CuCN2 in P2_1/c, monoclinic by HSE06 => theoretical band-gap energy 0.00 eV
AgInGa4Te2S2Se4 in P2 by r2SCAN => Γ-point frequency of the computational cell's topmost phonon branch 314.9 cm-1, alloy formation enthalpy from the P-42m parent compounds AgInGa4S4Se4 and AgInGa4Te4Se4 -1.552 meV per atom
YSi2TaSe8 in I-4m2, tetragonal by DD-r2SCANH => theoretical smallest direct gap 1.240 eV
Ta3WCo2 in Fmm2, -0.75% biaxial strain in the (001) plane by MACE-MPA-0 (machine-learned potential) => lowest q = 0 optical phonon frequency ν_opt (minus sign if imaginary) 90.22 cm-1
niobium carbide Nb3C2 in C2/m, monoclinic by HISS+SOC => near-Fermi-level density of states (DOS, window half-width ≈ 0.2 eV) 0.392 states/eV per atom
TiPt2Ga in P63/mmc by r2SCAN => formation energy -0.90 eV/atom
Rh3AsP in I2_12_12_1, orthorhombic, +2.4% biaxial strain parallel to (100) by HISS => theoretical band-gap energy 0.00 eV
Cs2ZnCl4F in P4/mmm by r2SCAN => mass per unit volume 3.264 g/cm3, avg. NN distance rNN 2.592 Å, length of lattice vector a 7.649 Å, lattice constant c 4.278 Å, mean nearest-neighbour distance of F 2.139 Å, mean nearest-neighbour distance of Cl 2.384 Å
Ti-Ag compound TiAg in Pmma, orthorhombic, +1.2% biaxial strain parallel to (010) by PBEsol => near-Fermi-level density of states (DOS, window half-width ≈ 0.2 eV) 1.234 states/eV per atom, average Fermi velocity 2.970 10⁵ m/s, spin polarization near the Fermi level -4.52 %, maximum local spin moment 0.125 Bohr magnetons, average in-plane stress (tensile positive) 2.326 GPa
Li-Sc-Au-Al compound LiScAuAl in F-43m, cubic by SCAN0 => theoretical smallest direct gap 2.240 eV
Ir-In compound IrIn6 in P4/mmm, tetragonal, at a pressure of 4 GPa by r2SCAN => theoretical band-gap energy 0.00 eV
SrPbCl2I2 in P-1, triclinic by rVV10 => formation energy -1.77 eV/atom
Tl2CaF4 in I4/mmm by HSEsol => theoretical smallest direct gap 4.957 eV, mh* (harmonic average over directions) 1.566 m_e
indium aluminum sulfide InAlS3 in Cc, monoclinic by r2SCAN+SOC => formation energy -1.01 eV/atom
NiAs-type TiS by LDA (remark: doubtful: the average over energy may be far from the value at the Fermi level itself, and can even change the other way) => near-Fermi-level density of states (DOS, window half-width ≈ 0.2 eV) 0.557 states/eV per atom
rubidium sodium palladium carbide RbNaPdC2 in P3m1, trigonal by vdW-DF-cx => formation energy 0.12 eV/atom
InGaS2Te in Cc, monoclinic by r2SCAN => Γ-point frequency of the computational cell's topmost phonon branch 381.9 cm-1, alloy formation enthalpy from the Cc parent compounds Ga2S2Te and In2S2Te 10.66 meV per atom
magnesium lithium tin telluride MgLi2SnTe4 in I-4, tetragonal by PBEsol => lowest q = 0 optical phonon frequency ν_opt (minus sign if imaginary) 36.20 cm-1, mean clamped-ion dielectric constant 6.974, zero-frequency electronic refractive index (directional average) 2.641
magnesium selenide MgSe2 in R-3m, rhombohedral, +3.6% biaxial strain parallel to (0001) by PBEsol => volume per atom 25.9 Å3/atom
Co2AlSi2 in P-3m1 by LDA => formation energy -0.65 eV/atom
Ge2SnSi5 in Cm, monoclinic by r2SCAN+rVV10 (remark: doubtful: it includes the strain energy of another functional's geometry) => alloy formation enthalpy from the Cmme parent compounds GeSi3 and GeSn3 55.84 meV per atom
In2GaBP4 in Pmm2, orthorhombic by HSE06 => formation energy -0.19 eV/atom
davemaoite (CaSiO3) in Pm-3m, cubic, +4.5% (110) biaxial strain, out-of-plane dimension fixed by LDA => theoretical band-gap energy 2.78 eV
Li-Zr-Rh-Sn compound LiZrRhSn in F-43m, cubic by LDA => lowest q = 0 optical phonon frequency ν_opt (minus sign if imaginary) 175.0 cm-1